{"formula": "TiN (titanium nitride)", "sg": "#225", "case": "periodically ordered alloy containing 1 Cr_Ti per 8 Ti lattice sites, neutral Ti7CrN8 cell of symmetry Fm-3m, in tension along [100], other stresses relaxed", "xc": "RPBE", "true tensile stress (at 1% tensile strain) [GPa]": 4.49, "true tensile stress (at 2.5% tensile strain) [GPa]": 10.3, "true tensile stress (at 5% tensile strain) [GPa]": 17.4, "true tensile stress (at 7.5% tensile strain) [GPa]": 20.4, "true tensile stress (at 10% tensile strain) [GPa]": 21.4, "true tensile stress (at 12.5% tensile strain) [GPa]": 22.3}
{"formula": "Si(110) covered with hydrogen except at the reacting site", "case": "band of the Si-Cl stretch of Cl bonded to Si (mixed with the motion of the slab's own bonds; one mode per cell) at the reacting site after the step SiCl4(g) → SiCl3* + Cl* (at two bonded surface atoms (bare Si and bare Si)), supercell cross-section 1.3 nm²", "xc": "DFT-PBEsol", "remark": "the product may have lower forms", "harmonic wavenumber [cm-1]": 502}
{"formula": "Pd at the Cu(111)/N-terminated wurtzite AlN(000-1) coincidence interface", "case": "one solute per 0.72 nm² of interface, lattice-matched at 13:9 surface cells with a 13.9° twist, mismatch strain of -2.2% and -2.2% taken up by AlN", "xc": "DFT-PBEsol", "remark": "the same calculation in r2SCAN missed its lab check; an idealized interface, with no sites tried inside the AlN; the cell's two interfaces act on each other across the thin layer; the fracture surfaces are metastable; the conductor would break within itself first", "Rice-Wang change in the work of separation per solute atom (negative if embrittling) (solute on the Cu fracture surface) [eV]": -0.29}
{"formula": "transition state of the gas-phase ligand exchange Ru(C2H5)Cp(CO)2 + SiH2I2 → RuCpI(CO)2 + SiH2ICH2CH3", "case": "singlet PES", "xc": "ωB97X-D3(BJ)", "Si-C distance (forming bond) [Å]": 2.00, "Si-C Mayer bond order (forming bond)": 0.83}
{"formula": "hafnon (hafnium silicate)", "case": "aluminum interstitial migration, path: the lowest for long-range travel, charge +1", "xc": "DFT-r2SCAN", "remark": "a rival form or path lies close; not checked against measurements", "lowest principal value of the saddle's elastic dipole less the ground state's orientation average (positive if it expands the crystal) [eV]": -14.7, "middle principal value of the saddle's elastic dipole less the ground state's orientation average (positive if it expands the crystal) [eV]": -2.0, "highest principal value of the saddle's elastic dipole less the ground state's orientation average (positive if it expands the crystal) [eV]": 8.6}
{"formula": "the aqueous oxidation of the Si-Si bond of SiHF2-SiH3 (a cluster model of silicon) by H2O2 with NH3", "case": "3 further explicit waters, etchant at 1 mol/L, its parts already together, an alternative to the lowest path found, multistep oxidation", "xc": "ωB97M-V/C-PCM//B3LYP-D4", "remark": "this method missed its lab check", "Gibbs energy barrier at 25 °C (largest rise from the reactants or any minimum reached first) [kJ/mol]": 30.9}
{"formula": "a shorted capacitor of tetragonal (P4mm) BaTiO3 (001) between Pt(001) electrodes", "case": "17 cation planes thick, ending in BaO, fcc Pt strained to fit the film, abrupt single-domain model, with La in place of all the outermost cations at its top interface, polarized away from the top interface, reached by spontaneous reversal from the opposite polarity", "xc": "r2SCAN+rVV10", "remark": "the same calculation in HSE06 missed its lab check", "electron barrier (interface that the polarization points away from) [eV]": 1.03, "electron barrier (interface that the polarization points toward) [eV]": 1.20, "hole barrier (interface that the polarization points away from) [eV]": 1.20, "hole barrier (interface that the polarization points toward) [eV]": 1.03}
{"formula": "WO2Cl2 + GeH2 → WO2(GeH2Cl)Cl (insertion, gas phase)", "xc": "ωB97X-D3(BJ)", "reaction entropy at 298 K and 1 bar [J/(mol K)]": -141.9, "zero-point contribution to the reaction enthalpy [kJ/mol]": 13.5}
{"formula": "reaction Ru(dmbd)(CO)3* → Ru(CO)3* + dmbd* on Al-terminated RuAl(100) precovered with 1.2 dmbd per nm²", "case": "1.61 nm² cell, dmbd: 2,3-dimethylbutadiene", "xc": "optB88-vdW//rev-vdW-DF2", "remark": "the same calculation in rev-vdW-DF2 missed its lab check on clean surfaces' barriers", "activation barrier from the adsorbed reactant [eV]": 0.67}
{"formula": "bixbyite yttrium oxide", "case": "silicon-fluorine pair (SiY–FO), ground-state structure at each charge state q", "xc": "DD-r2SCAN", "remark": "not checked against measurements", "relaxation volume (charge -1, Fermi level at the valence band top) [Å³]": 5.7, "relaxation volume (charge -1, Fermi level at the conduction band bottom) [Å³]": 1.1}
{"formula": "one Se atom on free-standing graphene with a divacancy whose 4 rim atoms are replaced by O", "case": "permeation TS", "xc": "r2SCAN+rVV10", "remark": "bonds of the sheet break open", "harmonic wavenumber of the guest with the sheet held still (highest mode) [cm-1]": 357, "harmonic wavenumber of the guest with the sheet held still (2nd highest mode) [cm-1]": 239}
{"formula": "a-In–Ga–Zn–O with cation ratio In:Ga:Zn = 1:4:1", "case": "O atom (bonded to 2 Ga and 1 Zn; 3.31 Å from the defect) at an O vacancy holding two H (charge +2; as one H on metal and a hydroxyl; the missing O was bonded to 2 Ga and 1 Zn; nearest metals Ga at 1.9 Å, Ga at 2.2 Å, Zn at 2.6 Å, Ga at 3.0 Å and Ga at 3.6 Å)", "xc": "LAK on r2SCAN geometries", "remark": "such values missed their lab check; a learned potential made the glass", "quadrupole coupling C_Q of ¹⁷O [MHz]": 3.20}
{"formula": "ruthenium replacing aluminum at a Σ5 (210)[001] symmetrical tilt boundary in CsCl-structured NiAl", "case": "solute coverage 5.45 atoms/nm²", "xc": "LAK + Landauer transport", "remark": "the same calculation in r2SCAN missed its lab check on pure metals' clean boundaries; may not be converged", "specific resistance added to the clean boundary's [fΩ m²]": 0.532, "specific resistance [fΩ m²]": 1.38, "mean electron reflection probability [%]": 58.4, "Landauer conductance per area [×10¹⁵ S/m²]": 0.4219}
{"formula": "diamond (Fd-3m) with 3.12% of the C atoms replaced by Ge (5.5×10²¹ cm⁻³)", "case": "periodic neutral impurities, r2SCAN lattice of the undoped host, spin-orbit coupling neglected", "xc": "HSE06 on r2SCAN geometries", "remark": "not checked against measurements", "number of free carriers per dopant in the host's bands": 0.00, "calculated band gap of the undoped host [eV]": 5.296, "calculated gap between the doped cell's filled and empty bands (at the sampled k-points) [eV]": 4.932}
{"formula": "zinc-blende gallium arsenide", "case": "zinc-oxygen pair (ZnGa–OAs), charge 0, C3v symmetry, local vibrational mode: the 2nd highest of 2", "xc": "PBEsol at r2SCAN's lattice", "remark": "may lie within the host's longitudinal optical band", "harmonic wavenumber (64-site cell, one k-point) [cm-1]": 278}
{"formula": "gas-phase reaction Ta(OH)3Br2 + H2O → Ta(OH)4Br + HBr", "xc": "PW6B95-D3(BJ)//ωB97X-D3(BJ)", "remark": "the same calculation in ωB97M-V missed its lab check on transition metals' reaction enthalpies", "reaction enthalpy at 298 K [kJ/mol]": 10.0}
{"formula": "film of SiO2 on (110) Si0.75Ge0.25 fully strained to Si", "case": "O atom (bonded to 2 Si at 1.60 to 1.67 Å with an angle of 140°; 3.3 Å from the defect's centre; 0.4 Å into the amorphous SiO2 from the interface) at a Si dangling bond (backed by three Si, a centre of the Pb family) (charge -1; 0.6 Å into the Si0.75Ge0.25 from the interface) in a stack", "xc": "r2SCAN ΔSCF on HSE06 geometries", "remark": "atoms' shifts narrowly missed their lab check; one small model of the interface", "core-level O 1s binding-energy shift (relative to the mean line inside the amorphous SiO2 without the defect) [eV]": -1.53}
{"formula": "(001)-oriented SrMoO3/P4mm-KNbO3/SrMoO3 heterostructure with SrO-terminated electrodes under short-circuit boundary conditions", "case": "17 cation planes thick, ending in NbO2, cubic perovskite SrMoO3 strained to fit the film, started as one domain, polarity named as it started", "xc": "r2SCAN+rVV10", "remark": "not checked against measurements; the film split into two opposed domains, so its polarization and field are only means; carriers spilled into the film in r2SCAN+rVV10, so barriers and fields reflect a pinned band edge, not the interface", "out-of-plane zero-field polarization of the structure in the film's middle [μC/cm²]": 10.4}
{"formula": "amorphous Al2O3 with 7.2 F per nm²", "case": "ligand transfer F* + AlH(CH3)2 → H* + AlF(CH3)2, which hands H to a top Al atom (originally bonded to 2 O and 2 F), 1.11 nm² cell", "xc": "RPBE//r2SCAN+rVV10", "remark": "not checked against measurements; one patch of a glass that a learned potential made; the surface is metastable, as it has a lower form", "energy of the most strongly bound state found (relative to the separated reactants) [eV]": -1.70, "reaction energy (from the most strongly bound state found to the separated products) [eV]": 1.50}
{"formula": "an As vacancy with added 2 F near the interface of Al2O3 on As-terminated GaAs(001)", "case": "0.7 Å into the GaAs from interface 1, the upper As-terminated (001) face of GaAs against Al2O3", "xc": "DFT-HSE06", "remark": "one site in one model; includes a wider rearrangement of the stack; the defect moves or rebonds away from this site; not checked against measurements", "binding energy (positive if bound) relative to 2 free F atoms (charge -1 before and after) [eV]": 11.26, "binding energy (positive if bound) relative to 2 free F atoms (Fermi level at mid-gap of GaAs) [eV]": 11.87, "binding energy (positive if bound) relative to 2 free F atoms (Fermi level at the CBM of GaAs) [eV]": 11.26}
{"formula": "a-GaZnO (Ga:Zn = 1:2)", "case": "O atom (bonded to 2 Ga and 1 Zn; 3.64 Å from the defect) at an O vacancy (charge 0; the missing O was bonded to 4 Zn; nearest metals Zn at 1.4 Å, Zn at 1.4 Å, Zn at 1.7 Å, Zn at 3.1 Å and Zn at 3.4 Å)", "xc": "DFT-r2SCAN", "remark": "such values missed their lab check; a learned potential made the glass; the sign means little, as η is near 1", "quadrupole coupling C_Q of ¹⁷O [MHz]": -4.43, "field-gradient asymmetry η": 0.95}
{"formula": "amorphous In-Ga-Zn oxide (In:Ga:Zn = 3:1:2)", "case": "O atom (of those within 4 Å) whose 1s level changes most at interstitial H (charge -1)", "xc": "HSE06 ΔSCF on r2SCAN geometries", "remark": "not checked against measurements; a learned potential made the glass; some sites aren't minima in HSE06; some sites include a lasting rearrangement of the glass; most sites probably have a lower form", "scatter (1σ) of the core-level O 1s binding-energy shift (over 28 sites) [eV]": 0.34}
{"formula": "reaction Ti(N(CH3)2)3(Cp)* + H* → Ti(N(CH3)2)2(Cp)* + HN(CH3)2* on Si/Ti-terminated C54-TiSi2(131) (axes a < b < c)", "xc": "optB88-vdW//rev-vdW-DF2", "remark": "the same calculation in rev-vdW-DF2 missed its lab check; an adsorbate's ring lies on the surface, and has nearly left its metal; only an estimate, as no saddle converged", "activation barrier from the separately adsorbed reactants [eV]": 1.12}
{"formula": "MoN (molybdenum mononitride)", "sg": "#62", "case": "one C atom captured by the N monovacancy", "xc": "r2SCAN+rVV10 on rescaled r2SCAN geometries", "remark": "not checked against measurements", "log10 of the vacancies per host atom needed to trap half of the C (100 °C)": -61.9, "log10 of the vacancies per host atom needed to trap half of the C (400 °C)": -34.2, "log10 of the vacancies per host atom needed to trap half of the C (800 °C)": -21.3}
{"formula": "α-cristobalite SiO2(101) with 4.9 single silanols per nm²", "case": "reaction O-InMe2* + H2O2 → O-InMe(OMe)* + H2O (oxidant's insertion; following O-H* + InMe3 → O-InMe2* + CH4; the grafted In is bonded to one O and one OH of the surface), 1.63 nm² cell", "xc": "r2SCAN+rVV10", "zero-point correction to the adsorption energy before reaction [eV]": 0.09}
{"formula": "prereactive complex in the gas-phase abstraction reaction of O atoms with Zn(CH3)2 forming Zn(CH2)(CH3) and OH", "case": "triplet spin state", "xc": "ωB97X-D3(BJ)", "remark": "a structure keeps a stray imaginary mode", "entropy at 298 K and 1 bar relative to the separated reactants [J/(mol K)]": -94.0, "Zn-O distance (additional bond between the two reactants) [Å]": 1.83, "Zn-O Mayer bond order (additional bond between the two reactants)": 0.91, "total Hirshfeld charge on the first reactant's atoms [e]": 0.35, "net spin population on the first reactant's atoms": 0.99}
{"formula": "otherwise bare AlN(10-10) surface", "case": "reaction Zn(C2H5)2(g) + NH2* → NH(ZnC2H5)* + C2H6(g) (exchange with a surface group; the two bonds swap partners) at a surface Al atom, next to one H-capped N atom, supercell area 1.23 nm²", "xc": "RPBE//r2SCAN+rVV10", "remark": "not checked against measurements; a barrierless path may exist; a higher saddle may lie on the way; a lower path may exist; the saddle covers only a later part of the step", "activation barrier (from the start of the path) [eV]": 1.04, "transition-state energy (relative to the separated reactants) [eV]": -0.18, "overall barrier (largest rise from any state to a later one, desorption included) [eV]": 1.04}
{"formula": "aluminum-doped GaSb (F-43m) with a dopant concentration of 5.5×10²⁰ atoms/cm³ (3.12% of the gallium replaced)", "case": "periodic doping, neutral charge state, lattice vectors held at pristine r2SCAN+rVV10 values, SOC off", "xc": "TASK on r2SCAN geometries", "remark": "not checked against measurements", "dopant scattering potential for electrons (rms matrix element times cell volume, between states 0.89 Å⁻¹ apart and 0.14 eV from the band edge) [eV Å³]": 54}
{"formula": "V_In + 3 H near the a-HfO2/a-In2O3 interface", "case": "3.0 angstroms inside the In2O3 (amorphous) from interface 1", "xc": "TASK", "remark": "one site in one model; a metastable level in HSE06; the glass itself may hold the carrier; includes a wider rearrangement of the stack; an unsure charge correction; the same calculation in HSE06 missed its lab check", "transition level above valence band of amorphous In2O3 (+6/+4) [eV]": 0.99}
{"formula": "anatase TiO2", "sg": "I41/amd", "case": "Ni on Ti's site, charge -2, spin 1, about D2d symmetry, nucleus: Ti with 6 O at 1.83 to 2.00 Å, 3.74 Å from the atom with the most spin, mean of 4 alike", "xc": "DFT-HSE06", "remark": "hardly checked against measurements for such a metal", "isotropic ⁴⁷Ti hyperfine coupling a [MHz]": -0.29, "axial ⁴⁷Ti hyperfine coupling b (A∥ = a + 2b) [MHz]": -0.18}
{"formula": "antiparallel bilayer of CdI2-type ZnBr2 in AbC CbA stacking", "case": "stacking order: bottom → top, anions: uppercase", "xc": "rev-vdW-DF2", "remark": "not checked against measurements; sensitive to the choice of valence shells", "energy relative to AbC AcB stacking [meV per unit cell]": 53.19, "interlayer spacing between the facing atomic planes [Å]": 3.812}
{"formula": "gaseous Ir(OAc)", "case": "name: (acetato)iridium", "xc": "binary-encounter-Bethe (BEB) theory on G0W0 levels//ωB97X-D3(BJ)", "remark": "not checked against measurements; a ground state's spin is unsure", "peak total electron-impact ionization cross section [Å²]": 16.1, "electron energy at the peak of the ionization cross section [eV]": 77}